Ga2AlAsSb2 (P3m1), +1.5% uniaxial strain along [0001]
functional: PET-OMat-S (machine-learned potential)
energy relative to the unstrained structure: 1.857 meV atom⁻¹
axial stress under uniaxial loading (tensile positive): 1.409 GPa

InAl3N4 (P3m1), +1.6% biaxial strain in the (0001) plane
functional: PET-MAD-S 1.6+D3(BJ) (machine-learned potential)
energy relative to the unstrained structure: 6.926 meV atom⁻¹
mean biaxial stress (tension positive): 5.855 GPa

PbSnSSe (P2/m), -1.5% axial strain in the [100] direction
functional: optB88-vdW
energy relative to the unstrained structure: 0.913 meV atom⁻¹
axial stress under uniaxial loading (tensile positive): -0.723 GPa

RbBrF2 (P63/mmc), +1% (0001) biaxial strain
functional: LDA
energy relative to the unstrained structure: 0.274 meV atom⁻¹
mean biaxial stress (tension positive): 0.181 GPa

MgZn4S4Se (R3m), biaxially strained by +3% in the (0001) plane, cell otherwise fixed
functional: r²SCAN
energy relative to the unstrained structure: 18.50 meV atom⁻¹
mean biaxial stress (tension positive): 4.448 GPa

zinc blende magnesium telluride, -1% (111) biaxial strain
functional: WC
energy relative to the unstrained structure: 1.299 meV atom⁻¹
mean biaxial stress (tension positive): -0.621 GPa

beta-indium monoselenide, +2% uniaxial deformation along [1-100], cell otherwise fixed
functional: LDA
energy relative to the unstrained structure: 1.886 meV atom⁻¹
axial stress under uniaxial loading (tensile positive): 1.378 GPa

GaBAs2 (P3m1), biaxially strained by +2.4% in the (0001) plane, cell otherwise fixed
functional: TM
energy relative to the unstrained structure: 13.24 meV atom⁻¹
mean biaxial stress (tension positive): 4.983 GPa

zinc telluride (ZnTe), biaxially strained by +2.25% in the (111) plane, cell otherwise fixed
functional: MS2
energy relative to the unstrained structure: 9.865 meV atom⁻¹
mean biaxial stress (tension positive): 2.496 GPa

CsAcTeSe (R3m), +1% uniaxial deformation along [11-20], cell otherwise fixed
functional: PBEsol
energy relative to the unstrained structure: 0.600 meV atom⁻¹
axial stress under uniaxial loading (tensile positive): 0.469 GPa

ScGaAlN3 (P3m1), +1% axial strain in the [1-100] direction
functional: OFR2
energy relative to the unstrained structure: 1.085 meV atom⁻¹
axial stress under uniaxial loading (tensile positive): 3.677 GPa

SnHgS2 (P3m1), +1.5% axial strain in the [11-20] direction
functional: r²SCAN
energy relative to the unstrained structure: 1.340 meV atom⁻¹
axial stress under uniaxial loading (tensile positive): 1.076 GPa

IGZO (InGaZnO4) (R3m), biaxially strained by +1% in the (10-10) plane, cell otherwise fixed
functional: r²SCAN
energy relative to the unstrained structure: 2.641 meV atom⁻¹
mean biaxial stress (tension positive): 3.799 GPa

Be4Se3O (P-43m), +1% axial strain in the [110] direction
functional: PBEsol
energy relative to the unstrained structure: 0.699 meV atom⁻¹
axial stress under uniaxial loading (tensile positive): 1.630 GPa

dehydroxylated pyrophyllite (Al2Si4O11) (P-1), biaxially strained by +2.25% in the (001) plane, cell otherwise fixed
functional: rVV10
energy relative to the unstrained structure: 12.34 meV atom⁻¹
mean biaxial stress (tension positive): 6.803 GPa

Sc2Te (I4/mmm), +3% biaxial strain in the (001) plane, other dimensions held
functional: PET-OMat-S (machine-learned potential)
energy relative to the unstrained structure: 17.92 meV atom⁻¹
mean biaxial stress (tension positive): 3.796 GPa

SrAgSCl (P4/nmm), +2.4% uniaxial deformation along [001], cell otherwise fixed
functional: r²SCAN+D3(BJ)-ATM
energy relative to the unstrained structure: 2.591 meV atom⁻¹
axial stress under uniaxial loading (tensile positive): 1.498 GPa

corundum-type vanadium sesquioxide (R-3c), -1.2% (10-10) biaxial strain
functional: PBEsol
remark: doubtful
energy relative to the unstrained structure: 3.489 meV atom⁻¹
mean biaxial stress (tension positive): -4.768 GPa

AlBAs2 (P-4m2), -0.75% (001) biaxial strain
functional: r²SCAN
energy relative to the unstrained structure: 1.182 meV atom⁻¹
mean biaxial stress (tension positive): -1.420 GPa

Zn4S2SeTe (Pm), +1.6% uniaxial strain along [100], other dimensions held
functional: PBEsol
energy relative to the unstrained structure: 2.202 meV atom⁻¹
axial stress under uniaxial loading (tensile positive): 1.984 GPa

foordite (tin niobate), -1.5% (001) biaxial strain
functional: PBEsol
energy relative to the unstrained structure: 3.961 meV atom⁻¹
mean biaxial stress (tension positive): -3.333 GPa

S (C2221), -1.5% biaxial strain in the (001) plane
functional: rev-vdW-DF2
energy relative to the unstrained structure: 1.522 meV atom⁻¹
mean biaxial stress (tension positive): -0.449 GPa

KLiCu2Br4 (I222), -1% uniaxial strain along [010]
functional: CHGNet 0.3.0 (machine-learned potential)
energy relative to the unstrained structure: 0.106 meV atom⁻¹
axial stress under uniaxial loading (tensile positive): -0.124 GPa

rutile SnO2 (P42/mnm), +0.75% biaxial strain in the (100) plane
functional: PBEsol
energy relative to the unstrained structure: 1.014 meV atom⁻¹
mean biaxial stress (tension positive): 1.913 GPa